First-principles data

compound & case & theory & remark & result \\
\hline
Be-doped 4H-SiC (P6₃mc, 3.0×10²¹ cm⁻³, 6.25% of C sites substituted) & periodic array of neutral dopants, site beside 4 Si (quasi-cubic), at the undoped r2SCAN lattice, site symmetry 3m, no spin-orbit coupling & LAK on r2SCAN geometries & not checked against measurements; another form is close in energy, and other methods may prefer it; the valence band edge is ill-defined & calculated mean energy of the second-lowest majority-spin impurity band in the gap (above the valence band edge) 0.92 eV; calculated bottom of the second-lowest majority-spin impurity band in the gap (above the valence band edge) 0.48 eV; calculated top of the second-lowest majority-spin impurity band in the gap (above the valence band edge) 2.12 eV; filling of the second-lowest majority-spin impurity band in the gap 81 %; share on Be of the second-lowest majority-spin impurity band in the gap 30 %; share on Be's neighbors of the second-lowest majority-spin impurity band in the gap 32 % \\
Cd-doped 4H-SiC (P6₃mc, 3.0×10²¹ cm⁻³, 6.25% of Si sites substituted) & periodic array of neutral dopants, site beside 4 C (hexagonal), at the undoped r2SCAN lattice, site symmetry 3m, no spin-orbit coupling & LAK on r2SCAN geometries & not checked against measurements; another form is close in energy, and other methods may prefer it; the valence band edge is ill-defined & calculated mean energy of the second-lowest majority-spin impurity band in the gap (above the valence band edge) 0.72 eV; calculated bottom of the second-lowest majority-spin impurity band in the gap (above the valence band edge) 0.20 eV; calculated top of the second-lowest majority-spin impurity band in the gap (above the valence band edge) 1.03 eV; filling of the second-lowest majority-spin impurity band in the gap 33 %; share on Cd of the second-lowest majority-spin impurity band in the gap 21 %; share on Cd's neighbors of the second-lowest majority-spin impurity band in the gap 57 % \\
MgZnO2(Pmc21):Mo_Mg 6.25%, 1.3×10²¹ cm⁻³ & ordered alloy, periodic array of neutral dopants, at the undoped r2SCAN lattice, site symmetry 1, no spin-orbit coupling & LAK on r2SCAN geometries & not checked against measurements; another form is close in energy, and other methods may prefer it & calculated mean energy of the second-lowest majority-spin impurity band in the gap (above the valence band edge) 2.73 eV; calculated bottom of the second-lowest majority-spin impurity band in the gap (above the valence band edge) 2.62 eV; calculated top of the second-lowest majority-spin impurity band in the gap (above the valence band edge) 2.75 eV; filling of the second-lowest majority-spin impurity band in the gap 100 %; share on Mo of the second-lowest majority-spin impurity band in the gap 69 %; share on Mo's neighbors of the second-lowest majority-spin impurity band in the gap 22 % \\
AlN (P63mc) with Te on 1.39% of the N sites (6.7×10²⁰ cm⁻³) & periodic array of neutral dopants, at the undoped r2SCAN lattice, site symmetry m, no spin-orbit coupling & r2SCAN meta-GGA & not checked against measurements; the valence band edge is ill-defined & calculated mean energy of the second-lowest majority-spin impurity band in the gap (above the valence band edge) 3.83 eV; calculated bottom of the second-lowest majority-spin impurity band in the gap (above the valence band edge) 3.72 eV; calculated top of the second-lowest majority-spin impurity band in the gap (above the valence band edge) 3.87 eV; filling of the second-lowest majority-spin impurity band in the gap 100 %; share on Te of the second-lowest majority-spin impurity band in the gap 0.0 %; share on Te's neighbors of the second-lowest majority-spin impurity band in the gap 24 % \\
3C-SiC (space group F-43m) doped with 3.0×10²¹ cm⁻³ Tl occupying 6.25% of the C sites & periodic array of neutral dopants, at the undoped r2SCAN lattice, no spin-orbit coupling & LAK on r2SCAN geometries & not checked against measurements; its carriers are neither clearly free nor bound; the valence band edge is ill-defined & calculated mean energy of the second-lowest majority-spin impurity band in the gap (above the valence band edge) 1.51 eV; calculated bottom of the second-lowest majority-spin impurity band in the gap (above the valence band edge) 1.20 eV; calculated top of the second-lowest majority-spin impurity band in the gap (above the valence band edge) 1.94 eV; filling of the second-lowest majority-spin impurity band in the gap 100 %; share on Tl of the second-lowest majority-spin impurity band in the gap 31 %; share on Tl's neighbors of the second-lowest majority-spin impurity band in the gap 24 % \\
InAlP2 (space group P-4m2) with 12.5% of the Al atoms replaced by C (1.4×10²¹ cm⁻³) & ordered alloy, periodic array of neutral dopants, at the undoped r2SCAN lattice, site symmetry m, no spin-orbit coupling & r2SCAN meta-GGA & not checked against measurements; another form is close in energy, and other methods may prefer it; the valence band edge is ill-defined & calculated mean energy of the second-lowest majority-spin impurity band in the gap (above the valence band edge) 1.76 eV; calculated bottom of the second-lowest majority-spin impurity band in the gap (above the valence band edge) 1.36 eV; calculated top of the second-lowest majority-spin impurity band in the gap (above the valence band edge) 1.98 eV; filling of the second-lowest majority-spin impurity band in the gap 0.0 %; share on C of the second-lowest majority-spin impurity band in the gap 13 %; share on C's neighbors of the second-lowest majority-spin impurity band in the gap 29 % \\